Simulation summary

| Compound | Space group | System | Theory | Remark | Result |
|---|---|---|---|---|---|
| ordered Ta0.5Nb0.5Co3 | P4/mmm | Cu dopant on a Co site (next to 8 Co and 4 Ta), doped with 8.33% copper | PBE | doubtful: the average over energy may be far from the value at the Fermi level itself, and can even change the other way | D(E) averaged from about 0.4 eV below to about 0.4 eV above EF 0.973 states/eV per atom |
| NbHfN2 | P-3m1 | neutral missing N atom (next to 6 Hf), supercell of 32 atoms | vdW-DF2 | - | D(E) averaged from about 0.4 eV below to about 0.4 eV above EF 0.297 states/eV per atom |
| CuBr2 | C2/m | Al substituting for Cu, under -0.8% of biaxial strain in the (001) plane, 16.7% Al | GFN1-xTB (tight binding) | doubtful: the average over energy may be far from the value at the Fermi level itself, and can even change the other way | D(E) averaged from about 0.4 eV below to about 0.4 eV above EF 0.803 states/eV per atom |
| SnNbS4 | P-3m1 | - | PBE+D3(BJ) | - | D(E) averaged from about 0.4 eV below to about 0.4 eV above EF 0.308 states/eV per atom |
| iron | I4/mmm | neutral vacancy, biaxially strained by -1% in the (001) plane, cell of 32 atoms | PBE | - | D(E) averaged from about 0.4 eV below to about 0.4 eV above EF 1.253 states/eV per atom; spin polarization near EF -0.37 %; total magnetization of the cell 2.335 μB; maximum local spin moment 2.035 μB |
| TiVO4 | Pc | - | r²SCAN | - | D(E) averaged from about 0.4 eV below to about 0.4 eV above EF 0.254 states/eV per atom; spin polarization near EF 99.67 %; maximum local spin moment 0.809 μB |
| GeSiCSn | P6_3mc | neutral Sn-on-Si antisite defect, supercell of 32 atoms | MS2 | - | D(E) averaged from about 0.4 eV below to about 0.4 eV above EF 0.073 states/eV per atom |
| CoMnBe2 | Fm-3m | Ni dopant on a Co site, 1 out of 8 | PBEsol | - | D(E) averaged from about 0.4 eV below to about 0.4 eV above EF 0.408 states/eV per atom; spin polarization near EF -31.61 %; total magnetization of the cell 24.05 μB; maximum local spin moment 2.465 μB |
| Al4Ag3 | I4/mmm | Cd dopant on an Al site (next to 4 Ag and 8 Al), 1 out of 20 | r²SCAN | - | D(E) averaged from about 0.4 eV below to about 0.4 eV above EF 0.291 states/eV per atom |
| AlIr2Ti | P4/mmm | - | PBE | - | D(E) averaged from about 0.4 eV below to about 0.4 eV above EF 0.449 states/eV per atom |
| TaWCN | Pmm2 | under -2% of biaxial strain in the (001) plane (on the ordered crystal's own axes) | PBEsol | - | D(E) averaged from about 0.4 eV below to about 0.4 eV above EF 0.108 states/eV per atom |
| B1 yttrium monoselenide | - | neutral missing Y atom, supercell of 32 atoms | r²SCAN | - | D(E) averaged from about 0.4 eV below to about 0.4 eV above EF 0.445 states/eV per atom |